Computed values

Within rev-vdW-DF2, Bi2MnS2Te2 (space group R3m, rhombohedral) is found to have a lattice parameter a of 4.115 Å, a unit cell dimension c of 38.80 Å, a density of 6.935 g/cm3, a mean NN distance of 2.818 Å and an average spacing between adjacent layers of 12.93 Å.